Calculated properties

HSE06 hybrid DFT run on ZrSeH2 (space group R3m) finished: volume = 12 Å³ per atom
DFT (PBEsol) run on rhombohedral Rb₂I₂Br₃Cl (space group R3m, #160) finished: electron effective mass = 0.94 electron masses
G0W0+BSE run on trigonal cesium scandium cadmium chloride CsScCdCl₆ (space group P312, #149) finished: binding energy of the lowest direct exciton = 1.800 eV, energy of the lowest bright exciton = 5.460 eV, refractive index at 589 nm with excitons = 1.662
DFT (PBEsol) run on monoclinic SnGeHgO₂Cl₂ (space group Cm, #8) (remark: doubtful) finished: mean distance to the nearest neighbour = 2.283 Å, lattice constant a = 11.89 Å, lattice constant b = 3.663 Å, lattice constant c = 8.228 Å, mean distance from the Ge site to its 3 nearest neighbours = 2.105 Å